DFT results

Calculations on O vacancy in YScO2(O2) (Cm) (site 2a at 0.33 0 0.1) with HSE06 (remark: further charges may be stable) yield a transition level above valence band (0/-2) of 2.70 eV and a transition level below conduction band (0/-2) of 2.75 eV.
Calculations on Co on Ge's site in pseudowollastonite-type BaGeO3 (C2/c) (site 8f at 0.12 0.46 0.25) with r²SCAN with HSE06 band edges yield a transition level above valence band (-1/-2) of 4.92 eV and a transition level below conduction band (-1/-2) of 0.50 eV.
Calculations on Ga vacancy in Ag2GaAlO4 (P-3m1) with HSE06 yield a transition level above valence band (-1/-2) of 0.73 eV, a transition level below conduction band (-1/-2) of 1.69 eV, a transition level above valence band (-2/-3) of 1.20 eV and a transition level below conduction band (-2/-3) of 1.22 eV.
With r²SCAN with HSE06 band edges, we obtain for La on Sr's site in Sr2NdTaO6 (P21/c) (remark: further charges may be stable; 4f levels left out) a transition level above valence band (+1/0) of 4.84 eV and a transition level below conduction band (+1/0) of 0.43 eV.
Calculations on Se vacancy in chalcopyrite CuGaSe2 (I-42d) with HSE06 yield a transition level above valence band (+2/0) of 0.23 eV, a transition level below conduction band (+2/0) of 1.19 eV, a transition level above valence band (0/-1) of 1.30 eV, a transition level below conduction band (0/-1) of 0.12 eV, a transition level above valence band (-1/-2) of 1.33 eV and a transition level below conduction band (-1/-2) of 0.08 eV.
With r²SCAN with HSE06 band edges, we obtain for an oxygen-on-fluorine antisite defect in BiB2O4F (P32, trigonal) (remark: further charges may be stable) a transition level above valence band (0/-1) of 1.66 eV and a transition level below conduction band (0/-1) of 4.29 eV.
Calculations on a silver-on-bismuth antisite defect in silver bismuth oxide (Ag3BiO3) (I41, tetragonal) (site 8b at 0.1 0.78 0.63) with HSE06 (remark: further charges may be stable) yield a transition level above valence band (0/-1) of 0.18 eV, a transition level below conduction band (0/-1) of 2.44 eV, a transition level above valence band (-1/-2) of 0.93 eV and a transition level below conduction band (-1/-2) of 1.69 eV.
Calculations on a chlorine dopant on an oxygen site in antiperovskite SnCa3O with r²SCAN with HSE06 band edges yield a transition level above valence band (+1/0) of 0.37 eV and a transition level below conduction band (+1/0) of 0.00 eV.
With r²SCAN+rVV10 with HSE06 band edges, we obtain for hydrogen in an interstitial position in wurtzite GaSb a transition level above valence band (+1/-1) of 0.13 eV and a transition level below conduction band (+1/-1) of 0.61 eV.
With HSE06, we obtain for a strontium dopant on a hafnium site adjacent to a fluorine dopant on an oxygen site in polar orthorhombic HfO2 (Pca21, orthorhombic) a transition level above valence band (-1/-3) of 5.75 eV and a transition level below conduction band (-1/-3) of 0.33 eV.
Calculations on a nitrogen dopant on a tellurium site in Ga2TeSe2 (I41md, tetragonal) with HSE06 yield a transition level above valence band (0/-1) of 0.97 eV and a transition level below conduction band (0/-1) of 1.56 eV.
With HSE06, we obtain for a fluorine dopant on a sulfur site in barium titanium sulfide (Ba2TiS4) (P21/m, monoclinic) (site 4f at -0.01 0.01 0.72) (remark: further charges may be stable) a transition level above valence band (+1/0) of 2.30 eV and a transition level below conduction band (+1/0) of 1.00 eV.